ωB97M-V/C-PCM//B3LYP-D4 gives the aqueous cleavage of the Si-O bond of Si(CH=CH2)(OH)2-OSiH3 (a cluster model of a low-k film or a silane's monolayer) by water (helped by H3PO4) (3 further explicit waters, etchant at 1 mol/L, associative path) (remark: this method missed its lab check) an activation free energy at 25 °C (largest rise from the reactants or any earlier minimum) of 95.8 kJ mol⁻¹ and a decadic logarithm of the Eyring–Polanyi rate per bond in s⁻¹ at 25 °C with etchant at 1 mol dm⁻³ of -4.0.
DLPNO-CCSD(T)/CBS//B3LYP-D4 plus ωB97M-V/SMD solvation gives the wet-etch reaction in which liquid water breaks the Si-Si bond of silicon modeled as a SiH2(OH)-SiH3 cluster (3 further explicit waters, in pure water, an alternative to the lowest path found, associative path) (remark: this method missed its lab check) an activation free energy at 25 °C (largest rise from the reactants or any earlier minimum) of 121.1 kJ mol⁻¹.
PBE0-D3(BJ)/SMD//B3LYP-D4 predicts that the HF-promoted aqueous-phase hydrolysis of the Si-O linkage in the SiF3-OSiH3 cluster representing SiO2 (3 further explicit waters, etchant at 1 mol/L, an alternative to the lowest path found, associative path) (remark: this method missed its lab check) has an activation free energy at 25 °C (largest rise from the reactants or any earlier minimum) of 54.6 kJ mol⁻¹.
ωB97M-V/SMD//B3LYP-D4 gives Ta–N bond cleavage in TaO(OH)2-NHTaO(OH)2 (a cluster model of an oxidized tantalum nitride surface) by H3PO4 in aqueous solution (3 further explicit waters, etchant at 1 mol/L, a path on which the metal first binds the new group) (remark: this method missed its lab check; the metal has fewer neighbors than in many solids, so may react far more easily than its film; the metal may hold too few waters; ωB97M-V's barriers on metals are below measured ones; forms with a further bridge, which can be much lower, were left out) an activation free energy at 25 °C (largest rise from the reactants or any earlier minimum, on or off the pathway) of 69.6 kJ mol⁻¹ and a decadic logarithm of the Eyring–Polanyi rate per bond in s⁻¹ at 25 °C with etchant at 1 mol dm⁻³ of 0.6.
DLPNO-CCSD(T)/CBS//B3LYP-D4 plus ωB97M-V/SMD solvation predicts that the aqueous cleavage of the Si-Si bond of SiH3-SiH3 (a cluster model of silicon) by water (helped by F⁻) (3 further explicit waters, etchant at 1 mol/L, an alternative to the lowest path found, associative path) (remark: this method missed its lab check) has an activation free energy at 25 °C (largest rise from the reactants or any earlier minimum) of 113.8 kJ mol⁻¹.
LC-ωPBE-D3(BJ)/SMD//B3LYP-D4 gives the Si-O bond-breaking step in wet etching of low-k SiCOH (modeled by the Si(CH3)3-OSiH3 cluster) by aqueous H2F3⁻ (3 further explicit waters, etchant at 1 mol/L, an alternative to the lowest path found, associative path) (remark: this method missed its lab check) an activation free energy at 25 °C (largest rise from the reactants or any earlier minimum) of 87.5 kJ mol⁻¹.
r²SCAN-D4/SMD//B3LYP-D4 gives the aqueous cleavage of the Si-O bond of Si(C2H5)(OH)2-OSiH3 (a cluster model of a low-k film or a silane's monolayer) by acid hydrolysis with H3O⁺ (3 further explicit waters, etchant at 1 mol/L, associative path) (remark: this method missed its lab check; probably too high, as the hydronium must stay beside the bond) an activation free energy at 25 °C (largest rise from the reactants or any earlier minimum) of 88.4 kJ mol⁻¹ and a decadic logarithm of the Eyring–Polanyi rate per bond in s⁻¹ at 25 °C with etchant at 1 mol dm⁻³ of -2.7.
DLPNO-CCSD(T)/CBS//B3LYP-D4 plus ωB97M-V/SMD solvation predicts that the aqueous oxidation of the Si-H bond of Si(OSiH3)(SiH3)(OH)-H (a cluster model of silicon with oxygen) by H2O2 (3 further explicit waters, etchant at 1 mol/L, multistep oxidation) (remark: this method missed its lab check) has an activation free energy at 25 °C (largest rise from the reactants or any earlier minimum) of 112.9 kJ mol⁻¹ and a decadic logarithm of the Eyring–Polanyi rate per bond in s⁻¹ at 25 °C with etchant at 1 mol dm⁻³ of -7.0.
r²SCAN-D4/SMD//B3LYP-D4 predicts that the aqueous cleavage of the In-As bond of InCl2(H2O)-AsH2 (a cluster model of InAs) by acid hydrolysis with H3O⁺ (3 further explicit waters, etchant at 1 mol/L, hydrolysis) (remark: this method missed its lab check; the metal has fewer neighbors than in many solids, so may react far more easily than its film; the metal may hold too few waters; ωB97M-V's barriers on metals are below measured ones) has an activation free energy at 25 °C (largest rise from the reactants or any earlier minimum) of 65.2 kJ mol⁻¹ and a decadic logarithm of the Eyring–Polanyi rate per bond in s⁻¹ at 25 °C with etchant at 1 mol dm⁻³ of 1.4.
PBE0-D3(BJ)/SMD//B3LYP-D4 gives the aqueous Si(OSiH3)2F-OSiH3 + H3PO4 + H3O⁺ reaction (Si–O cleavage, SiO2 cluster model) (3 further explicit waters, etchant at 1 mol/L, its parts already together, associative path) (remark: this method missed its lab check) an activation free energy at 25 °C (largest rise from the reactants or any earlier minimum) of 61.5 kJ mol⁻¹ and a log10(k_Eyring/s⁻¹) per bond at 25 °C with 1 mol/L pre-associated etchant of 2.0.
r²SCAN-D4/SMD//B3LYP-D4 gives the aqueous cleavage of the In-N bond of In(OH)2(H2O)-NHIn(OH)2(H2O) (a cluster model of InN) by H2O2 (keeping its O-O bond) (3 further explicit waters, etchant at 1 mol/L, a path on which the metal first binds the new group) (remark: this method missed its lab check; the metal has fewer neighbors than in many solids, so may react far more easily than its film; the metal may hold too few waters; ωB97M-V's barriers on metals are below measured ones; forms with a further bridge, which can be much lower, were left out) an activation free energy at 25 °C (largest rise from the reactants or any earlier minimum) of 64.3 kJ mol⁻¹ and a decadic logarithm of the Eyring–Polanyi rate per bond in s⁻¹ at 25 °C with etchant at 1 mol dm⁻³ of 1.5.
ωB97M-V/C-PCM//B3LYP-D4 predicts that the Si–Si bond-breaking reaction of NH4⁺/F⁻ with Si(SiH3)(OH)2-SiH3, a cluster model for silicon, in water (3 further explicit waters, etchant at 1 mol/L, its parts already together, an alternative to the lowest path found, associative path) (remark: this method missed its lab check) has an activation free energy at 25 °C (largest rise from the reactants or any earlier minimum) of 39.4 kJ mol⁻¹.
r²SCAN-D4/SMD//B3LYP-D4 predicts that the aqueous cleavage of the Ge-Ge bond of Ge(GeH3)(OH)2-GeH3 (a cluster model of germanium) by water (helped by F⁻) (3 further explicit waters, etchant at 1 mol/L, direct path with no adduct) (remark: this method missed its lab check; ωB97M-V's barriers for Ge and SiGe are far above those from measured etch rates) has an activation free energy at 25 °C (largest rise from the reactants or any earlier minimum) of 108.2 kJ mol⁻¹ and a decadic logarithm of the Eyring–Polanyi rate per bond in s⁻¹ at 25 °C with etchant at 1 mol dm⁻³ of -6.2.
DLPNO-CCSD(T)/CBS//B3LYP-D4 plus ωB97M-V/SMD solvation gives the aqueous cleavage of the Si-Si bond of Si(OH)3-SiH3 (a cluster model of silicon) by HF (no further explicit waters, etchant at 1 mol/L, an alternative to the lowest path found, dissociative path) (remark: this method missed its lab check) an activation free energy at 25 °C (largest rise from the reactants or any earlier minimum) of 189.7 kJ mol⁻¹.
DLPNO-CCSD(T)/CBS//B3LYP-D4 plus ωB97M-V/SMD solvation predicts that the aqueous reaction of [B(OH)3-F]⁻ with H2O, aided by HF, that breaks the B–F bond (3 further explicit waters, etchant at 1 mol/L, an alternative to the lowest path found, dissociative path) (remark: this method missed its lab check) has an activation free energy at 25 °C (largest rise from the reactants or any earlier minimum) of 43.2 kJ mol⁻¹.
ωB97M-V/C-PCM//B3LYP-D4 gives the aqueous cleavage of the Si-N bond of Si(OH)3-NH2 (a cluster model of silicon nitride) by water (helped by acetic acid) (3 further explicit waters, etchant at 1 mol/L, an alternative to the lowest path found, associative path) (remark: this method missed its lab check; ωB97M-V's Si-N barriers are far below those from measured etch rates) an activation free energy at 25 °C (largest rise from the reactants or any earlier minimum) of 21.2 kJ mol⁻¹.
ωB97M-V/SMD//B3LYP-D4 gives the aqueous cleavage of the Ta-O bond of TaO(OH)2-OTaO(OH)2 (a cluster model of Ta2O5) by HCl (3 further explicit waters, etchant at 1 mol/L, its parts already together, an alternative to the lowest path found, a path on which the metal first binds the new group) (remark: this method missed its lab check; rough, as a constrained structure stands in for a saddle; the metal has fewer neighbors than in many solids, so may react far more easily than its film; the metal may hold too few waters; ωB97M-V's barriers on metals are below measured ones; forms with a further bridge, which can be much lower, were left out) an activation free energy at 25 °C (largest rise from the reactants or any earlier minimum) of 46.9 kJ mol⁻¹.
PBE0-D3(BJ)/SMD//B3LYP-D4 gives Si–N bond cleavage by HF at Si(NH2)2-NH in the Si(NH2)2NH(SiH2NH)3 ring (silicon nitride cluster model) in aqueous solution (3 further explicit waters, etchant at 1 mol/L, associative path) (remark: this method missed its lab check; probably overstates the barrier, as another protonated group would leave first; ωB97M-V's Si-N barriers are far below those from measured etch rates) an activation free energy at 25 °C (largest rise from the reactants or any earlier minimum) of 55.4 kJ mol⁻¹ and a decadic logarithm of the Eyring–Polanyi rate per bond in s⁻¹ at 25 °C with etchant at 1 mol dm⁻³ of 3.1.
PBE0-D3(BJ)/SMD//B3LYP-D4 predicts that the aqueous cleavage of the Si-F bond of Si(SiH3)3-F (a cluster model of silicon after a halogen's etch) by water (helped by NH3) (3 further explicit waters, etchant at 1 mol/L, associative path) (remark: this method missed its lab check) has an activation free energy at 25 °C (largest rise from the reactants or any earlier minimum) of 35.3 kJ mol⁻¹ and a decadic logarithm of the Eyring–Polanyi rate per bond in s⁻¹ at 25 °C with etchant at 1 mol dm⁻³ of 6.6.
r²SCAN-D4/SMD//B3LYP-D4 predicts that F⁻-induced Si–N bond scission in the SiCN model cluster Si(OH)3-NHSi(CH3)3 in water (3 further explicit waters, etchant at 1 mol/L, associative path) (remark: this method missed its lab check; ωB97M-V's Si-N barriers are far below those from measured etch rates) has an activation free energy at 25 °C (largest rise from the reactants or any earlier minimum) of 53.1 kJ mol⁻¹ and a decadic logarithm of the Eyring–Polanyi rate per bond in s⁻¹ at 25 °C with etchant at 1 mol dm⁻³ of 3.5.
r²SCAN-D4/SMD//B3LYP-D4 gives the cleavage of the Si–Si bond in the Si cluster model SiH2(OH)-SiH2OH by aqueous OH⁻ (3 further explicit waters, etchant at 1 mol/L, associative path) (remark: this method missed its lab check) an activation free energy at 25 °C (largest rise from the reactants or any earlier minimum) of 59.8 kJ mol⁻¹ and a decadic logarithm of the Eyring–Polanyi rate per bond in s⁻¹ at 25 °C with etchant at 1 mol dm⁻³ of 2.3.
ωB97M-V/C-PCM//B3LYP-D4 predicts that the aqueous reaction SiF3-NHSiH3 + OH⁻ (Si–N scission, SiN_x cluster model) (3 further explicit waters, etchant at 1 mol/L, associative path) (remark: this method missed its lab check; ωB97M-V's Si-N barriers are far below those from measured etch rates) has an activation free energy at 25 °C (largest rise from the reactants or any earlier minimum) of 61.2 kJ mol⁻¹ and a decadic logarithm of the Eyring–Polanyi rate per bond in s⁻¹ at 25 °C with etchant at 1 mol dm⁻³ of 2.1.
ωB97M-V/SMD//B3LYP-D4 predicts that the aqueous cleavage of the In-N bond of In(OH)2(H2O)-NHIn(OH)2(H2O) (a cluster model of InN) by acid hydrolysis with H3O⁺ (3 further explicit waters, etchant at 1 mol/L, hydrolysis) (remark: this method missed its lab check; the metal has fewer neighbors than in many solids, so may react far more easily than its film; the metal may hold too few waters; ωB97M-V's barriers on metals are below measured ones; forms with a further bridge, which can be much lower, were left out) has an activation free energy at 25 °C (largest rise from the reactants or any earlier minimum) of 77.1 kJ mol⁻¹ and a decadic logarithm of the Eyring–Polanyi rate per bond in s⁻¹ at 25 °C with etchant at 1 mol dm⁻³ of -0.7.
r²SCAN-D4/SMD//B3LYP-D4 gives the aqueous cleavage of the Hf-N bond of Hf(NH2)3-NHHf(NH2)3 (a cluster model of a nitrogen-rich nitride of Hf) by H2O2 (keeping its O-O bond) (3 further explicit waters, etchant at 1 mol/L, a path on which the metal first binds the new group) (remark: this method missed its lab check; rough, as its top isn't a saddle; the metal has fewer neighbors than in many solids, so may react far more easily than its film; the metal may hold too few waters; ωB97M-V's barriers on metals are below measured ones; forms with a further bridge, which can be much lower, were left out) an activation free energy at 25 °C (largest rise from the reactants or any earlier minimum, on or off the pathway) of 47.7 kJ mol⁻¹ and a decadic logarithm of the Eyring–Polanyi rate per bond in s⁻¹ at 25 °C with etchant at 1 mol dm⁻³ of 4.4.
LC-ωPBE-D3(BJ)/SMD//B3LYP-D4 gives Si-N bond breaking by H2O (NH3-assisted, aqueous, Si3N4 cluster model Si(NHSiH3)3-NH2) (3 further explicit waters, etchant at 1 mol/L, associative path) (remark: this method missed its lab check; ωB97M-V's Si-N barriers are far below those from measured etch rates) an activation free energy at 25 °C (largest rise from the reactants or any earlier minimum) of 62.9 kJ mol⁻¹ and a decadic logarithm of the Eyring–Polanyi rate per bond in s⁻¹ at 25 °C with etchant at 1 mol dm⁻³ of 1.8.
r²SCAN-D4/SMD//B3LYP-D4 predicts that Si-N bond breaking by H2O (H3PO4-assisted, aqueous, Si3N4 cluster model Si(NH2)2F-NH2) (3 further explicit waters, etchant at 1 mol/L, associative path) (remark: this method missed its lab check; ωB97M-V's Si-N barriers are far below those from measured etch rates) has an activation free energy at 25 °C (largest rise from the reactants or any earlier minimum, on or off the pathway) of 93.0 kJ mol⁻¹ and a decadic logarithm of the Eyring–Polanyi rate per bond in s⁻¹ at 25 °C with etchant at 1 mol dm⁻³ of -3.5.
ωB97M-V/SMD//B3LYP-D4 predicts that Si–O bond cleavage in Si(OH)3-OSn(OH)3 (tin silicate cluster model) by HF with H3O⁺ in aqueous solution (3 further explicit waters, etchant at 1 mol/L, its parts already together, associative path) (remark: this method missed its lab check; the metal has fewer neighbors than in many solids, so may react far more easily than its film; the metal may hold too few waters; forms with a further bridge, which can be much lower, were left out) has an activation free energy at 25 °C (largest rise from the reactants or any earlier minimum) of 43.9 kJ mol⁻¹ and a log10(k_Eyring/s⁻¹) per bond at 25 °C with 1 mol/L pre-associated etchant of 5.1.
ωB97M-V/SMD//B3LYP-D4 predicts that Si(OH)F-Si bond cleavage on model Si(100) (edge of a Si10 cage, H caps, etchant: OH⁻, solvent: water) (3 further explicit waters, etchant at 1 mol/L, associative path) (remark: this method missed its lab check) has an activation free energy at 25 °C (largest rise from the reactants or any earlier minimum) of 59.2 kJ mol⁻¹, a decadic logarithm of the Eyring–Polanyi rate per bond in s⁻¹ at 25 °C with etchant at 1 mol dm⁻³ of 2.4 and a log10 of the bimolecular Eyring rate constant per bond (L mol⁻¹ s⁻¹, 25 °C, dilute limit) of 7.9.
LC-ωPBE-D3(BJ)/SMD//B3LYP-D4 predicts that the aqueous cleavage of the Si-B bond of Si(OH)3-BH3⁻ (a cluster model of boron-doped silicon) by water (3 further explicit waters, in pure water, an alternative to the lowest path found, direct path with no adduct) (remark: this method missed its lab check) has an activation free energy at 25 °C (largest rise from the reactants or any earlier minimum) of 140.8 kJ mol⁻¹.
ωB97M-V/SMD//B3LYP-D4 predicts that water attack on cluster-modeled Ga2O3 (GaF2(H2O)-OGa(OH)2(H2O)) with Ga-O bond rupture in aqueous solution (3 further explicit waters, in pure water, hydrolysis) (remark: this method missed its lab check; the metal has fewer neighbors than in many solids, so may react far more easily than its film; the metal may hold too few waters; ωB97M-V's barriers on metals are below measured ones; forms with a further bridge, which can be much lower, were left out) has an activation free energy at 25 °C (largest rise from the reactants or any earlier minimum) of 41.5 kJ mol⁻¹ and a log10 of the per-bond transition state theory rate in s⁻¹ at 25 °C in pure H2O of 5.5.
ωB97M-V/C-PCM//B3LYP-D4 gives the H3PO4-facilitated rupture of the Si–N linkage Si(NH2)2-NH by H2O in a cyclic Si(NH2)2NH(SiH2NH) cluster model of silicon nitride under aqueous conditions (3 further explicit waters, etchant at 1 mol/L, a second alternative to the lowest path found, associative path) (remark: this method missed its lab check; ωB97M-V's Si-N barriers are far below those from measured etch rates) an activation free energy at 25 °C (largest rise from the reactants or any earlier minimum) of 36.3 kJ mol⁻¹.
PBE0-D3(BJ)/SMD//B3LYP-D4 predicts that the aqueous cleavage of the Si-Si bond of Si(OH)-Si across the dimer of a nine-atom cage cut from Si(100) and capped with H (a cluster model of silicon) by F⁻ (3 further explicit waters, etchant at 1 mol/L, associative path) (remark: this method missed its lab check) has an activation free energy at 25 °C (largest rise from the reactants or any earlier minimum) of 76.8 kJ mol⁻¹ and a decadic logarithm of the Eyring–Polanyi rate per bond in s⁻¹ at 25 °C with etchant at 1 mol dm⁻³ of -0.7.